DFT results

compound & space group & functional & lattice parameter a [Å] & lattice parameter b [Å] & unit-cell parameter c [Å] & theoretical density [g cm⁻³] & average nearest-neighbor distance [Å] & minimum nearest-neighbour distance [Å] \\
\hline
WGeSi & Cmcm & DFT-PBE & 4.655 & 8.071 & 4.648 & 10.82 & 2.650 & 2.649 \\